First-principles data

hydroxylated monoclinic HfO2(-111), with 2.3 terminal OH and 2.3 bridging OH per nm², reaction O-H* + Ru(dmbd)(CO)3 → O-Ru(CO)3(dmbd·H)* (Ru(dmbd)(CO)3 = tricarbonyl(2,3-dimethylbutadiene)ruthenium), 1.31 nm² cell, gas at 10 Pa / transition-state theory on optB88-vdW//r2SCAN+rVV10 (remark: r2SCAN+rVV10 missed its lab check on sticking probabilities; a lower path may exist; the product can fall back, so it assumes a further step that takes 1 s; with estimated vibrations) / log10 of the site-normalised net rate (s⁻¹) at 150 °C, parallel reactions not considered: -11.5 / log10 of the site-normalised net rate (s⁻¹) at 250 °C, parallel reactions not considered: -11.9 / log10 of the site-normalised net rate (s⁻¹) at 350 °C, parallel reactions not considered: -12.6 / log10 of the site-normalised net rate (s⁻¹) at 450 °C, parallel reactions not considered: -13.1